Calculated properties

Task: estimate the r2SCAN+rVV10 result for the MgS(100) (Fm-3m)/CuCl(100) (F-43m) interface, coincidence cell 2.
Answer: W_sep 0.777 J/m², shortest interfacial contact distance 2.23 Å and potential step due to the interface dipole -0.394 eV

Q: What does r2SCAN+rVV10 with HSE06 band edges give for Ba2TiO4(10-1) (P2_1/c) with a CaF2(110) (Fm-3m) overlayer?
A: The ΔEv (film relative to the substrate) is -2.91 eV and the ΔEc (film relative to the substrate) is 0.816 eV.

Q: What does r2SCAN+rVV10 with HSE06 band edges give for NaInSe2(10-14) (R-3m) with a NaI(100) (Fm-3m) overlayer?
A: The ΔEv (film relative to the substrate) is -0.528 eV and the ΔEc (film relative to the substrate) is 2.16 eV.

Task: estimate the r2SCAN+rVV10 with HSE06 band edges result for Cu2O(111) (Pn-3m) with a ZnGa2O4(111) (Fd-3m) overlayer, coincidence cell 2.
Answer: ΔEv (film relative to the substrate) -1.57 eV and ΔEc (film relative to the substrate) 0.901 eV

Q: What does r2SCAN give for the (100) surface plane of NaLa2CuGa2Ta2O12 in P4_2/n, no. 86?
A: The surface energy γ is 1.2 J/m².

Task: estimate the r2SCAN+rVV10 result for the 2D heterostructure SnSe2/GaS.
Answer: Eb 12.5 meV Å⁻², d_interlayer 3.50 Å and interface dipole barrier 0.0261 eV

Q: What does r2SCAN give for Nb3BeC in Cmcm, no. 63?
A: The theoretical density is 7.22 g/cm^3, the energy above the lowest-energy combination of other phases is -11 meV atom⁻¹, the cohesive energy (E_coh) is 6.58 eV atom⁻¹ and the DOS(EF) is 0.46 per eV per atom.

Q: What does r2SCAN with HSE06's edges give for CaCdHf2O6 in R-3 (partner: Ru(0001))?
A: The electron SBH on Ru(0001) (r2SCAN, HSE06-corrected band edges) is 3.04 eV and the ΦBp at the Ru(0001) contact (r2SCAN, HSE06 band edges) is 2.14 eV.

Task: estimate the r2SCAN+rVV10 result for the Ru(0001) (P6_3/mmc)/TiSi(210) (Pnma) interface.
Answer: W_sep 4.55 J/m², shortest interfacial contact distance 2.27 Å and contact potential difference V_CPD 0.598 eV

Q: What does r2SCAN+rVV10 with HSE06 band edges give for Ta2Se3(10-1) (P2_1/m) on a K2Te(110) (Fm-3m) substrate (remark: this method failed a lab check: a barrier's change between two metals on one substrate)?
A: The ΦBn is 1.91 eV and the ΦBp is 0.874 eV.

Q: What does HSE06 give for ordered In0.5Al0.5N in Pna2_1, no. 33?
A: The theoretical direct band gap is 2.78 eV and the theoretical band gap including spin-orbit coupling is 2.77 eV.
Experiment gives In0.5Al0.5N (alloy, wurtzite, P63mc) an optical gap of 2.56 eV (film, sputtered on sapphire, degenerate n-type 10^20-10^21 cm-3, Burstein-Moss shifted).

Task: estimate the r2SCAN+rVV10 result for Cmce Ga(001) on P63/mmc BN(0001).
Answer: shortest interfacial contact distance 3.35 Å and potential step due to the interface dipole 0.546 eV

Q: What does r2SCAN+rVV10 give for the YPtSb(110) (F-43m)/NaHoS2(10-14) (R-3m) interface?
A: The W_sep is 0.906 J/m², the shortest interfacial contact distance is 2.55 Å and the potential step due to the interface dipole is 0.581 eV.

Task: estimate the r2SCAN+rVV10 result for the HfO2(11-1) (P2_1/c)/ZrO2(11-1) (P2_1/c) interface.
Answer: W_sep 2.90 J/m², shortest interfacial contact distance 2.04 Å and potential step due to the interface dipole 0.0950 eV

Q: What does r2SCAN give for Y3NiAl3Si2 in P-62m, no. 189?
A: The volume per atom is 19 A^3/atom.

Task: estimate the r2SCAN+rVV10 result for the NaCl(100) (Fm-3m)/Nd2O2Se(01-11) (P-3m1) interface.
Answer: W_sep 0.654 J/m², shortest interfacial contact distance 2.34 Å and potential step due to the interface dipole -0.544 eV

Q: What does r2SCAN+rVV10 with HSE06 band edges give for RbDyO2(0001) (R-3m) with a CaF2(111) (Fm-3m) overlayer, coincidence cell 2 (remark: 4f levels left out)?
A: The ΔEv (film relative to the substrate) is -6.96 eV and the ΔEc (film relative to the substrate) is -2.50 eV.

Task: estimate the r2SCAN+rVV10 result for Pm-3m ScPt3(100) on Fm-3m CaS(100), fit 2 (remark: this method failed a lab check: work of separation).
Answer: W_sep 1.35 J/m²

Task: estimate the r2SCAN+rVV10 result for the Al(111) (Fm-3m)/ZnPdF6(01-12) (R-3) interface.
Answer: shortest interfacial contact distance 1.66 Å and potential step due to the interface dipole -3.91 eV

Task: estimate the r2SCAN+rVV10 result for the MgO(100) (Fm-3m)/YNiBi(100) (F-43m) interface.
Answer: W_sep 0.870 J/m², shortest interfacial contact distance 1.96 Å and potential step due to the interface dipole -1.19 eV

Q: What does r2SCAN give for the PtSi/Cd2SeTe(001) metal-semiconductor junction?
A: The interfacial energy σ is 0.823 J/m².

Task: estimate the r2SCAN+rVV10 result for the Ti2AlC(0001) (P6_3/mmc)/Zr2N2S(0001) (P6_3/mmc) interface.
Answer: shortest interfacial contact distance 1.95 Å and potential step due to the interface dipole 0.659 eV

Task: estimate the r2SCAN+rVV10 result for Au(001) on N-ended MoN(11−20) (δ-MoN structure).
Answer: W_sep 0.990 J/m², work of adhesion (capped at twice the metal surface energy) 0.987 J/m², contact angle θ 107 ° and vertical distance across the interface 1.44 Å

Task: estimate the r2SCAN+rVV10 result for the La2O2S(0001) (P-3m1)/La2O2Se(0001) (P-3m1) interface, coincidence cell 3.
Answer: W_sep 2.13 J/m², shortest interfacial contact distance 2.40 Å and potential step due to the interface dipole -0.0527 eV

Task: estimate the r2SCAN+rVV10 with HSE06 band edges result for 4H SiC(0001)A with a Sc2O2S(0001) (P6_3/mmc) overlayer.
Answer: ΔEv (film relative to the substrate) -0.752 eV and ΔEc (film relative to the substrate) -0.651 eV

Q: What does r2SCAN+rVV10 with HSE06 band edges give for Ca4P2O(001) (I4/mmm) with a NaF(100) (Fm-3m) overlayer?
A: The ΔEv (film relative to the substrate) is -5.70 eV and the ΔEc (film relative to the substrate) is 1.10 eV.

Task: estimate the r2SCAN+rVV10 result for the MgAu(100) (Pm-3m)/AlGaN2(010) (Pmc2_1) [wurtzite (10-10)] interface.
Answer: shortest interfacial contact distance 2.30 Å and potential step due to the interface dipole -0.830 eV

Task: estimate the r2SCAN result for 4H-SiC covered by a-LaLuO3 (remark: a learned potential made the glass).
Answer: density of the dielectric 7.51 g/cm^3 and ε_inf (insulator) 3.97

Q: What does r2SCAN+rVV10 give for the La2Hf2O7(110) (Fd-3m)/Ba2TiO4(10-1) (P2_1/c) interface?
A: The W_sep is 1.02 J/m², the shortest interfacial contact distance is 2.04 Å and the potential step due to the interface dipole is 0.756 eV.

Task: estimate the r2SCAN+rVV10 result for the Sr3V2O8(0001) (R-3m)/In2Ge2O7(110) (C2/m) interface.
Answer: W_sep 1.04 J/m², shortest interfacial contact distance 2.19 Å and potential step due to the interface dipole -3.22 eV

Q: What does r2SCAN+rVV10 give for Nb(110) on ZrN(110) (rock salt structure)?
A: The W_sep is 3.79 J/m², the work of adhesion (capped at twice the metal surface energy) is 3.79 J/m², the contact angle θ is 58.2 ° and the vertical distance across the interface is 2.33 Å.

Task: estimate the derived from HSE06 and from an estimate of the branch point (r2SCAN) result for ordered In0.75Ga0.25N in I-42m, no. 121.
Answer: EBP − E_CBM (shifted) 0.76 eV